Relaxed structures from a DFT study of interstitial B at the Σ5 (310)[001] symmetric tilt grain boundary in θ-CuAl2

They can include metastable forms and reference structures, such as a clean host or a free molecule. Learned potentials proposed many of the starting structures, and made any amorphous part.

A slab (112 Al, 1 B and 56 Cu atoms), relaxed in r2SCAN with the first 28 atoms held:
169
Lattice="9.5995 0 0 -2.3999 9.4891 0 0 0 38.23" pbc="T T F"
Cu -1.171 4.779 16.171
Cu 1.175 4.779 16.171
Cu 3.628 4.779 16.171
Cu 5.974 4.779 16.171
Al 2.402 2.585 16.505
Al 7.201 2.585 16.505
Al 0.002 8.845 16.641
Al 4.801 8.845 16.641
Al 0.002 6.408 18.136
Al 4.801 6.408 18.136
Cu 1.198 1.093 18.152
Cu 3.605 1.093 18.152
Cu 5.998 1.093 18.152
Cu 8.405 1.093 18.152
Al 0.002 3.423 18.158
Al 4.801 3.423 18.158
Al 2.402 5.254 18.166
Al 7.201 5.254 18.166
Al 2.402 8.339 18.163
Al 7.201 8.339 18.163
Al 0.002 8.835 19.67
Al 4.801 8.835 19.67
Al 2.402 2.576 19.808
Al 7.201 2.576 19.808
Cu -1.171 4.767 20.154
Cu 1.176 4.767 20.154
Cu 3.628 4.767 20.154
Cu 5.975 4.767 20.154
Al 2.413 0.14 6.518
Al 7.212 0.144 6.518
Al 0.01 6.916 6.593
Al 4.808 6.918 6.592
Cu -1.177 4.749 6.794
Cu 1.203 4.75 6.792
Cu 3.623 4.749 6.793
Cu 6.003 4.75 6.791
Al 2.415 8.762 7.14
Al 7.213 8.764 7.139
Al 0.013 2.618 7.187
Al 4.813 2.617 7.183
Al 2.412 3.214 8.349
Al 7.21 3.214 8.35
Al 2.414 6.343 8.289
Al 7.213 6.343 8.288
Cu 1.216 0.978 8.629
Cu 3.606 0.978 8.627
Cu 6.015 0.98 8.629
Cu 8.406 0.979 8.628
Al 0.017 5.064 9.024
Al 4.817 5.065 9.023
Al 0.013 8.248 8.978
Al 4.812 8.249 8.978
Al 0.005 2.603 10.168
Al 4.805 2.603 10.167
Al 2.413 8.931 10.277
Al 7.211 8.931 10.277
Cu -1.189 6.697 10.548
Cu 1.218 6.698 10.549
Cu 3.611 6.697 10.547
Cu 6.018 6.698 10.548
Al 2.413 4.451 10.76
Al 7.212 4.451 10.76
Al 2.408 1.225 10.881
Al 7.207 1.225 10.88
Al 0.009 5.127 12.144
Al 4.808 5.128 12.144
Al 0.009 8.323 12.116
Al 4.809 8.323 12.115
Cu 1.207 2.885 12.4
Cu 3.603 2.885 12.403
Cu 6.006 2.885 12.4
Cu 8.403 2.885 12.404
Al 0.004 0.637 12.69
Al 4.804 0.638 12.69
Al 2.412 6.974 12.778
Al 7.212 6.974 12.779
Al 2.4 4.539 13.942
Al 7.2 4.539 13.943
Al 7.204 1.35 14.064
Al 2.404 1.351 14.065
Cu -1.193 8.602 14.37
Cu 1.201 8.599 14.368
Cu 3.606 8.602 14.37
Cu 6.001 8.599 14.369
Al 0.001 6.338 14.54
Al 4.801 6.338 14.54
Al 0.003 3.155 14.627
Al 4.803 3.155 14.628
Al 0 0.771 15.908
Al 4.799 0.77 15.908
Al 2.401 6.983 15.892
Al 7.2 6.983 15.893
Al 0.003 0.752 20.406
Al 4.798 0.753 20.407
Al 2.398 6.971 20.435
Al 7.2 6.974 20.435
Al 0 3.141 21.683
Al 4.804 3.141 21.682
Al -0.001 6.323 21.785
Al 4.798 6.325 21.782
Cu -1.194 8.586 21.956
Cu 1.197 8.585 21.958
Cu 3.604 8.583 21.951
Cu 5.997 8.588 21.952
Al 2.401 1.333 22.241
Al 7.2 1.332 22.248
Al 2.401 4.525 22.381
Al 7.201 4.532 22.381
Al 0.001 0.622 23.625
Al 4.804 0.62 23.626
Al 2.402 6.952 23.556
Al 7.205 6.963 23.554
Cu 1.204 2.859 23.897
Cu 3.602 2.854 23.9
Cu 6.004 2.863 23.902
Cu 8.403 2.869 23.906
Al 0.003 5.112 24.171
Al 4.795 5.105 24.167
Al 0.001 8.31 24.218
Al 4.799 8.302 24.211
Al 7.213 1.222 25.432
Al 2.404 1.223 25.459
Al 2.401 4.427 25.521
Al 7.195 4.443 25.524
Cu -1.199 6.691 25.8
Cu 1.197 6.673 25.79
Cu 3.599 6.657 25.797
Cu 5.997 6.679 25.783
Al 2.384 8.907 26.039
Al 0.016 2.607 26.144
Al 4.8 2.601 26.139
Al 7.221 8.935 26.058
Al -0.011 5.038 27.334
Al 4.794 5.012 27.357
Al 0.002 8.229 27.444
Al 4.806 8.252 27.371
Cu 1.222 0.988 27.741
Cu 3.595 0.972 27.716
Cu 6.006 0.957 27.657
Cu 8.404 0.992 27.676
Al 2.385 3.228 27.942
Al 7.217 3.237 27.916
Al 2.407 6.307 28.025
Al 7.173 6.388 28.009
Al 4.904 2.518 29.222
Al 2.391 8.766 29.163
Al 7.175 8.845 29.201
Al -0.043 2.58 29.281
Cu 1.163 4.797 29.549
Cu 5.993 4.769 29.581
Cu 8.384 4.793 29.569
Cu 3.578 4.604 29.741
Al 4.73 6.992 29.68
Al -0.01 7.009 29.841
Al 7.198 0.607 29.926
Al 2.416 0.944 30.11
B 3.56 2.622 30.936
Al 7.308 3.061 31.036
Al 7.215 6.439 30.983
Al 2.313 6.356 31.087
Al 1.609 3.302 31.42
Cu 3.567 8.471 31.446
Cu -1.207 8.628 31.357
Cu 1.192 8.595 31.357
Cu 5.985 8.482 31.458
Al -0.15 1.235 31.686
Al 5.052 1.225 31.663
Al 4.919 3.995 31.877
Al 4.764 6.53 32.398

A slab (112 Al and 56 Cu atoms), relaxed in r2SCAN with the first 28 atoms held:
168
Lattice="9.5995 0 0 -2.3999 9.4891 0 0 0 38.23" pbc="T T F"
Cu -1.171 4.779 16.171
Cu 1.175 4.779 16.171
Cu 3.628 4.779 16.171
Cu 5.974 4.779 16.171
Al 2.402 2.585 16.505
Al 7.201 2.585 16.505
Al 0.002 8.845 16.641
Al 4.801 8.845 16.641
Al 0.002 6.408 18.136
Al 4.801 6.408 18.136
Cu 1.198 1.093 18.152
Cu 3.605 1.093 18.152
Cu 5.998 1.093 18.152
Cu 8.405 1.093 18.152
Al 0.002 3.423 18.158
Al 4.801 3.423 18.158
Al 2.402 5.254 18.166
Al 7.201 5.254 18.166
Al 2.402 8.339 18.163
Al 7.201 8.339 18.163
Al 0.002 8.835 19.67
Al 4.801 8.835 19.67
Al 2.402 2.576 19.808
Al 7.201 2.576 19.808
Cu -1.171 4.767 20.154
Cu 1.176 4.767 20.154
Cu 3.628 4.767 20.154
Cu 5.975 4.767 20.154
Al 2.411 0.139 6.518
Al 7.211 0.141 6.518
Al 0.008 6.916 6.593
Al 4.808 6.917 6.593
Cu -1.179 4.748 6.793
Cu 1.202 4.75 6.791
Cu 3.621 4.748 6.793
Cu 6.002 4.749 6.79
Al 2.413 8.761 7.14
Al 7.212 8.762 7.14
Al 0.011 2.618 7.187
Al 4.811 2.617 7.184
Al 2.409 3.213 8.349
Al 7.208 3.214 8.349
Al 2.413 6.342 8.289
Al 7.212 6.342 8.289
Cu 1.214 0.978 8.628
Cu 3.604 0.978 8.627
Cu 6.014 0.978 8.628
Cu 8.404 0.978 8.628
Al 0.016 5.064 9.023
Al 4.816 5.065 9.022
Al 0.011 8.248 8.978
Al 4.811 8.248 8.978
Al 0.004 2.603 10.168
Al 4.804 2.603 10.166
Al 2.411 8.93 10.277
Al 7.21 8.93 10.277
Cu -1.19 6.697 10.547
Cu 1.216 6.697 10.549
Cu 3.61 6.696 10.547
Cu 6.016 6.697 10.548
Al 2.411 4.45 10.759
Al 7.211 4.451 10.759
Al 2.407 1.225 10.88
Al 7.206 1.225 10.88
Al 0.007 5.127 12.144
Al 4.807 5.128 12.144
Al 0.008 8.324 12.115
Al 4.808 8.323 12.115
Cu 1.206 2.885 12.4
Cu 3.602 2.885 12.403
Cu 6.005 2.885 12.399
Cu 8.402 2.885 12.403
Al 0.004 0.636 12.689
Al 4.804 0.638 12.69
Al 2.411 6.974 12.779
Al 7.211 6.974 12.778
Al 2.399 4.54 13.942
Al 7.199 4.539 13.942
Al 2.403 1.35 14.065
Al 7.203 1.35 14.065
Cu -1.194 8.601 14.37
Cu 1.201 8.6 14.368
Cu 3.606 8.602 14.37
Cu 6 8.6 14.369
Al 0.001 6.338 14.54
Al 4.801 6.338 14.54
Al 0.003 3.156 14.627
Al 4.802 3.155 14.627
Al -0.001 0.771 15.908
Al 4.799 0.77 15.909
Al 2.401 6.983 15.892
Al 7.2 6.984 15.894
Al 0.003 0.756 20.408
Al 4.799 0.755 20.406
Al 2.399 6.97 20.435
Al 7.201 6.973 20.434
Al 0.002 3.144 21.687
Al 4.804 3.142 21.683
Al 0.001 6.323 21.788
Al 4.8 6.325 21.784
Cu 3.605 8.586 21.946
Cu -1.193 8.585 21.951
Cu 1.199 8.583 21.953
Cu 5.998 8.587 21.95
Al 2.4 1.332 22.244
Al 7.201 1.335 22.247
Al 2.399 4.525 22.382
Al 7.2 4.535 22.383
Al 2.406 6.951 23.548
Al 0 0.624 23.623
Al 4.804 0.621 23.621
Al 7.207 6.961 23.556
Cu 1.202 2.861 23.907
Cu 3.601 2.858 23.898
Cu 6.003 2.866 23.903
Cu 8.4 2.871 23.908
Al 0.004 5.109 24.178
Al 4.801 5.106 24.166
Al 0.005 8.297 24.209
Al 4.801 8.299 24.205
Al 2.405 1.212 25.434
Al 7.208 1.215 25.426
Al 2.41 4.42 25.54
Al 7.2 4.436 25.54
Cu -1.189 6.684 25.807
Cu 1.204 6.67 25.795
Cu 3.605 6.664 25.78
Cu 6.009 6.678 25.79
Al 2.391 8.908 26.037
Al 7.221 8.922 26.045
Al 0.011 2.611 26.149
Al 4.797 2.606 26.139
Al 4.812 5.025 27.337
Al 0.011 5.034 27.361
Al 4.809 8.269 27.353
Al 0.011 8.205 27.476
Cu 1.213 0.967 27.69
Cu 3.604 0.956 27.676
Cu 6.007 0.979 27.659
Cu 8.405 0.989 27.674
Al 7.206 3.213 27.946
Al 2.414 3.204 27.96
Al 2.415 6.358 28.016
Al 7.2 6.367 28.03
Al 2.427 8.797 29.182
Al 7.18 8.837 29.209
Al 4.812 2.502 29.284
Al 0.012 2.568 29.29
Cu -1.192 4.745 29.589
Cu 1.212 4.748 29.591
Cu 3.628 4.741 29.61
Cu 5.999 4.731 29.604
Al 4.8 7.034 29.653
Al 2.417 0.633 29.927
Al 7.179 0.594 29.92
Al 0.008 6.95 29.886
Al 2.357 3.047 31.037
Al 7.282 3.016 31.032
Al 2.394 6.394 31.007
Al 7.214 6.374 31.014
Cu -1.2 8.522 31.4
Cu 1.211 8.546 31.403
Cu 3.594 8.492 31.472
Cu 6.003 8.463 31.457
Al -0.046 1.177 31.594
Al 4.816 1.221 31.663
Al 4.827 3.925 31.859
Al 4.795 6.495 32.371

A slab (112 Al and 56 Cu atoms), relaxed in r2SCAN with the first 28 atoms held:
168
Lattice="9.5995 0 0 -2.3999 9.4891 0 0 0 38.23" pbc="T T F"
Cu -1.171 4.779 16.171
Cu 1.175 4.779 16.171
Cu 3.628 4.779 16.171
Cu 5.974 4.779 16.171
Al 2.402 2.585 16.505
Al 7.201 2.585 16.505
Al 0.002 8.845 16.641
Al 4.801 8.845 16.641
Al 0.002 6.408 18.136
Al 4.801 6.408 18.136
Cu 1.198 1.093 18.152
Cu 3.605 1.093 18.152
Cu 5.998 1.093 18.152
Cu 8.405 1.093 18.152
Al 0.002 3.423 18.158
Al 4.801 3.423 18.158
Al 2.402 5.254 18.166
Al 7.201 5.254 18.166
Al 2.402 8.339 18.163
Al 7.201 8.339 18.163
Al 0.002 8.835 19.67
Al 4.801 8.835 19.67
Al 2.402 2.576 19.808
Al 7.201 2.576 19.808
Cu -1.171 4.767 20.154
Cu 1.176 4.767 20.154
Cu 3.628 4.767 20.154
Cu 5.975 4.767 20.154
Al 2.412 0.141 6.518
Al 7.212 0.141 6.518
Al 0.009 6.915 6.589
Al 4.809 6.916 6.589
Cu -1.178 4.748 6.79
Cu 1.202 4.749 6.788
Cu 3.622 4.748 6.79
Cu 6.002 4.749 6.788
Al 2.413 8.762 7.139
Al 7.213 8.762 7.139
Al 0.011 2.616 7.182
Al 4.811 2.616 7.182
Al 2.409 3.214 8.347
Al 7.209 3.214 8.347
Al 2.413 6.341 8.286
Al 7.213 6.341 8.286
Cu 1.214 0.978 8.628
Cu 3.605 0.978 8.627
Cu 6.014 0.978 8.628
Cu 8.405 0.978 8.627
Al 0.017 5.065 9.021
Al 4.817 5.065 9.021
Al 0.012 8.247 8.976
Al 4.811 8.247 8.976
Al 0.004 2.603 10.166
Al 4.804 2.603 10.166
Al 2.411 8.93 10.276
Al 7.211 8.93 10.276
Cu -1.189 6.697 10.546
Cu 1.217 6.697 10.547
Cu 3.61 6.697 10.546
Cu 6.017 6.697 10.547
Al 2.412 4.45 10.758
Al 7.212 4.45 10.758
Al 2.406 1.225 10.88
Al 7.206 1.225 10.88
Al 0.008 5.127 12.143
Al 4.807 5.127 12.142
Al 0.009 8.323 12.115
Al 4.808 8.323 12.115
Cu 1.206 2.885 12.4
Cu 3.602 2.885 12.403
Cu 6.005 2.885 12.4
Cu 8.402 2.885 12.403
Al 0.004 0.637 12.688
Al 4.804 0.637 12.688
Al 2.412 6.974 12.778
Al 7.211 6.974 12.778
Al 2.4 4.54 13.942
Al 7.199 4.54 13.943
Al 2.403 1.35 14.064
Al 7.203 1.35 14.064
Cu -1.193 8.602 14.369
Cu 1.201 8.6 14.368
Cu 3.606 8.602 14.369
Cu 6.001 8.6 14.368
Al 0.002 6.338 14.54
Al 4.802 6.338 14.54
Al 0.003 3.155 14.627
Al 4.802 3.155 14.627
Al -0.001 0.77 15.908
Al 4.799 0.77 15.908
Al 2.401 6.984 15.893
Al 7.201 6.984 15.893
Al 0.001 0.748 20.407
Al 4.801 0.748 20.407
Al 2.4 6.972 20.434
Al 7.2 6.972 20.434
Al 0.004 3.139 21.677
Al 4.804 3.139 21.677
Al 0.001 6.321 21.792
Al 4.801 6.321 21.792
Cu -1.194 8.581 21.954
Cu 1.199 8.581 21.958
Cu 3.605 8.581 21.954
Cu 5.998 8.581 21.957
Al 2.402 1.328 22.244
Al 7.202 1.328 22.244
Al 2.401 4.531 22.381
Al 7.2 4.531 22.381
Al 0.004 0.617 23.631
Al 4.804 0.617 23.631
Al 2.407 6.955 23.565
Al 7.207 6.955 23.565
Cu 1.205 2.861 23.895
Cu 3.603 2.863 23.893
Cu 6.005 2.861 23.895
Cu 8.402 2.863 23.893
Al 0.004 5.108 24.184
Al 4.804 5.108 24.184
Al 0.002 8.298 24.217
Al 4.802 8.298 24.217
Al 2.408 1.219 25.433
Al 7.207 1.219 25.433
Al 2.406 4.425 25.536
Al 7.205 4.425 25.536
Cu -1.191 6.675 25.814
Cu 1.206 6.675 25.81
Cu 3.608 6.675 25.813
Cu 6.006 6.675 25.81
Al 0.006 2.603 26.124
Al 4.806 2.603 26.124
Al 2.407 8.914 26.051
Al 7.207 8.914 26.051
Al 0.008 5.013 27.34
Al 4.808 5.013 27.339
Al 0.011 8.229 27.452
Al 4.811 8.229 27.452
Cu 1.213 0.977 27.672
Cu 3.605 0.978 27.671
Cu 6.013 0.978 27.672
Cu 8.404 0.978 27.67
Al 2.405 3.212 27.944
Al 7.205 3.212 27.944
Al 2.405 6.377 28.048
Al 7.205 6.377 28.048
Al 0.005 2.527 29.246
Al 4.805 2.527 29.246
Al 2.41 8.837 29.191
Al 7.21 8.836 29.191
Cu -1.19 4.748 29.59
Cu 1.201 4.748 29.588
Cu 3.61 4.748 29.589
Cu 6.001 4.748 29.588
Al 2.407 0.63 29.932
Al 7.207 0.631 29.932
Al 0.004 6.982 29.866
Al 4.803 6.982 29.866
Al 2.404 6.386 31.032
Al 7.203 6.386 31.032
Al 2.41 3.051 31.089
Al 7.209 3.052 31.09
Cu -1.206 8.52 31.421
Cu 1.215 8.518 31.42
Cu 3.594 8.521 31.421
Cu 6.015 8.519 31.42
Al 0 1.198 31.631
Al 4.799 1.198 31.631
Al 0.011 3.915 31.705
Al 4.811 3.915 31.705
